Calculated properties

According to MACE-MPA-0 (machine-learned potential), the orthorhombic Ru2Si(100) surface (#62) (film 10.5 angstroms in thickness) has a surface energy per unit area of 2.4 J/m².
According to revTPSS, monoclinic Pb6Te2SSe3 (#8) has a formation energy per atom of -0.5 eV/atom.
At the r2SCAN level, rhombohedral ScGa2AlO6 (#146) shows a volume of 10 Å^3/atom.
At the HSE06@PBE level, a neutral hafnium-on-tin antisite (HfSn) in orthorhombic HfSnS4 (#74) (cell size N_atoms = 24) shows a calculated largest energy gap near the Fermi level of 1.014 eV and a calculated E_LUMO − E_HOMO of 1.014 eV.
At the PET-OMat-S (machine-learned potential) level, a substitutional molybdenum impurity at the titanium site (MoTi) in trigonal Ti2CrN3 (#164) (1 out of 8) shows a ΔE_sub of 2.9 eV.
At the PBEsol+D3(BJ) level, monoclinic ordered Mg0.375Cd0.125Hg0.25Zn0.25Te (#5) shows a hole effective mass m_h* harmonically averaged over directions of 0.246 m₀ and a ΔH_mix relative to Cd2HgZnTe4 (I-4) and Mg2HgZnTe4 (I-4) of -0.111 meV atom⁻¹.
At the LDA level, rhombohedral boron nitride shows a hole effective mass m_h* harmonically averaged over directions of 0.888 m₀.
At the r2SCAN level, chalcopyrite CdSnP2 (I-42d) shows a calculated band gap of 0.8 eV. In experiments on CdSnP2 (I-42d), the band gap is 1.17 eV (chalcopyrite).
At the LDA level, the (001) surface of Ta2VC3 (Immm) (13.7 Å film) shows a density of states N(E) averaged over approximately E_F ± 0.2 eV of 0.587 states/eV per atom.
At the r2SCAN level, a substitutional mercury impurity at the indium site (HgIn) in trigonal In3ScAl2N6 (#157) (1 out of 9) shows a net spin magnetisation per cell of 1 μB and a largest local spin magnetic moment μ_spin of 0.206 μB.
At the PBE level, monoclinic ordered Sn0.5Si0.5O2 (#9) shows a density of 2.712 g/cm³, a mean nearest-neighbour (NN) spacing of 1.739 angstrom, a cell length a of 12.25 angstrom, a b of 9.001 angstrom, a c of 5.123 angstrom and a β (conventional cell) of 113.9 °.
According to PBEsol+D3(BJ)+SOC, the tetragonal indium(100) surface (#139) (film 13.4 angstroms in thickness) has a density of states N(E) averaged over approximately E_F ± 0.2 eV of 0.465 states/eV per atom.